With GGA-PBEsol, we obtain for InSb2O4Br in P4/mmm a θ_D from elastic constants of 330.0 K.